formula; symmetry; case; experiment; method; remark; result
Ti3Ru; Fm-3m; at 5 GPa; -; PET-OMat-S (machine-learned potential); -; volume 15.1 Å³ per atom
FIPb; -; 2D sheet, in-plane uniaxial ε = +2%, ⊥ shortest lattice translation; -; LDA; without LO-TO splitting; highest zone-center phonon frequency 345 cm⁻¹
Mo3V; Fm-3m; -; -; optB86b-vdW; -; "density of states within about 0.2 eV of the Fermi level 0.550 states/eV per atom; mean Fermi velocity 6.377 10⁵ m/s"
Hf3In3Pd2; P-62m; -; -; r²SCAN; -; formation energy -0.51 eV per atom
NiV; P4/nmm; -; -; r²SCAN; -; formation energy -0.17 eV per atom
Cu4IrW; F-43m; -; -; mBEEF; -; density of states within about 0.2 eV of the Fermi level 0.550 states/eV per atom
HfAuAg; I4mm; -; -; HSE; -; volume 18.4 Å³ per atom
InNiPdSb; P4mm; -; -; GGA-PBEsol; -; "density of states within about 0.2 eV of the Fermi level 0.385 states/eV per atom; mean Fermi velocity 5.767 10⁵ m/s"
α-SeSn; -; +1.5% strain applied along the [001] axis; unstrained SeSn (Pnma): band gap 0.9 eV (approximate); rev-vdW-DF2; -; theoretical band gap 0.51 eV
Sc4SnGeSe2; P2/m; -; -; LAK; -; volume 22.8 Å³ per atom
In3Rh2; P-3m1; -; -; r²SCAN; -; theoretical band gap 0.00 eV
CoNi2Ta; Amm2; -; -; r²SCAN; -; "lattice constant a 4.149 Å; lattice constant b 5.185 Å; lattice constant c 8.815 Å; density 12.51 g/cm³; mean distance to the nearest neighbour 2.481 Å; shortest distance from Ni to its first shell of neighbours 2.460 Å"
ordered HfTe0.25Se0.75; Cc; Cc ordering, 38% unlike pairs; -; PET-MAD-S 1.6 (machine-learned potential); -; energy relative to the C2 order -7.815 meV/atom
BaCuF2O2Sr; Cmcm; -; -; HSE; -; volume 15.7 Å³ per atom
Ge2NiPd; P4mm; -; -; HSE; -; theoretical band gap 0.00 eV
Sr4PdAu3; Pmm2; +1.5% uniaxial strain along [001]; -; r²SCAN; -; "energy relative to the unstrained cell 0.925 meV/atom; uniaxial stress, positive in tension 0.714 GPa"
V2GaC; P63/mmc; -2.4% biaxial strain in the (10-10) plane; -; r²SCAN; -; "density of states within about 0.2 eV of the Fermi level 0.558 states/eV per atom; energy relative to the unstrained cell 18.24 meV/atom; mean in-plane stress, positive in tension -10.56 GPa"
Rh2Pd2SbAs; P4mm; +1% uniaxial strain along [110]; -; GGA-PBEsol; -; "density of states within about 0.2 eV of the Fermi level 0.157 states/eV per atom; energy relative to the unstrained cell 0.933 meV/atom; uniaxial stress, positive in tension 1.795 GPa"
AuCuInPd; Pmmm; under an applied pressure of 1.5 GPa; -; SCAN+rVV10; -; theoretical band gap 0.00 eV
B2Ni2Y; Fddd; ε = +2% along [001], all other strain components zero; -; r²SCAN; -; "mean distance to the nearest neighbour 2.131 Å; shortest distance from Y to its first shell of neighbours 2.850 Å; longest distance from Y to its first shell of neighbours 3.586 Å"
Al6CoPt; R3m; -; -; SevenNet-0 (machine-learned potential); -; lowest optical phonon at the zone centre (negative if imaginary) 41.66 cm⁻¹
ordered NaCd0.5Zn0.5F3; Fm-3m; -; -; r²SCAN; doubtful; hole mass (harmonic mean over directions) 1.067 m_e
YNiCu; Pmma; -; -; LDA; -; volume 16.6 Å³ per atom
NPV3; I4/mcm; cell parameters taken from Cr3NP; -; mBEEF; -; density of states within about 0.2 eV of the Fermi level 0.780 states/eV per atom